{"compound": "bare Cu(111)", "system": "reaction [C6H8]H* + RuO4 → [C6H8]ORuO2(OH)* at a full inhibitor layer of 1-hexyne (bound by BuCCH → C6H9* + ½ H2; 6.1 per nm²), 1.48 nm² cell", "method": "r²SCAN+rVV10", "remark": "an unconfirmed saddle", "transition-state Bader charge of the reacting C atom [e]": -0.08, "transition-state Bader charge of the reacting H atom [e]": 0.46}
{"compound": "4H-SiC(000-1), with one H on each top C atom", "system": "etch step (*Si)3CH + H2O(g) → (*Si)3C(OH) + H2(g) (H2O replacing H), 0.98 nm² cell", "method": "r²SCAN+rVV10", "remark": "on the hexagonally stacked one of this polytype's two terraces; charges from the smooth valence density", "transition-state Bader charge q of the reacting carbon atom [e]": -1.85, "transition-state Bader charge q of the reacting oxygen atom [e]": -1.17}